| Crystal | Symmetry | Functional | Calculated density [g/cc] | Energy relative to the most stable decomposition products [meV per atom] | Atomisation energy per atom [eV atom⁻¹] | Density of states at the Fermi level [per eV per atom] |
|---|---|---|---|---|---|---|
| BaAg2GeSi | I4mm | r2SCAN | 6.73 | 38 | 3.58 | 0.35 |